Calculated properties

formula	system	functional	remark	stable defect charge from VBM to CBM of amorphous InGa₃Zn₂O₈ [e]
In on Al's site near the interface of amorphous Al2O3 on amorphous InGa3Zn2O8	0.9 Å into the amorphous Al2O3 from interface 1, at a site bonded to 6 O	TASK	one site in one model; shallow levels aren't counted	0.00